ZrHf4C4O in R3m by PBE => V/N 12.6 Å³/atom